Calculated properties

[PET-OMAD-S (machine-learned potential)] fluorite-type magnesium fluoride, uniaxial strain ε = -1% along [110]: lowest optical phonon at the zone centre (negative if imaginary) = 239.4 cm⁻¹
[PBE+D3] zinc blende indium arsenide in No. 216, -2% (001) biaxial strain: lowest optical phonon at the zone centre (negative if imaginary) = 209.9 cm⁻¹
[SevenNet-l3i5 (machine-learned potential)] Nb2CN in Pmm2, -2% biaxial strain in the (100) plane: lowest optical phonon at the zone centre (negative if imaginary) = 147.9 cm⁻¹
[WC] rhombohedral ordered Cd0.5Hg0.5S in No. 160: lowest optical phonon at the zone centre (negative if imaginary) = 27.63 cm⁻¹